* TiHgGa$_{2}$ [P4/mmm]: DFT-r2SCAN calculated bandgap energy 0.0 eV
* W3TeS5 [P-62m], start: r²SCAN: GW (G0W0@r2SCAN) calculated bandgap energy 1.2 eV
* MgTi$_{3}$O$_{6}$ [R-3]: r2SCAN+U calculated bandgap energy 1.1 eV
* TaZnGa$_{2}$ [Cmmm]: DFT-r2SCAN calculated bandgap energy 0.0 eV
* silver β-alumina (AgAl$_{11}$O$_{17}$): DFT-HSE06 calculated bandgap energy 5.1 eV
* Be2SnSiSbAs3 [P2221]: DFT-HSE06 calculated bandgap energy 1.1 eV
* CuNbMo$_{2}$S$_{6}$ [Pnma]: r2SCAN+rVV10 calculated bandgap energy 0.7 eV
* NaSrCaInO$_{4}$ [P2/c]: an optimally tuned hybrid with spin-orbit coupling calculated bandgap energy 5.1 eV
* GaAl$_{5}$O$_{9}$ [P3c1]: DFT-HSE06 calculated bandgap energy 7.2 eV
* Sc$_{3}$HfB$_{6}$ [Amm2]: DFT-r2SCAN calculated bandgap energy 0.0 eV
* RbZnHTe [P21/m]: an optimally tuned hybrid with spin-orbit coupling calculated bandgap energy 3.5 eV
* Ta$_{2}$V$_{4}$O$_{9}$ [P-3c1]: DFT-HSE06 calculated bandgap energy 2.3 eV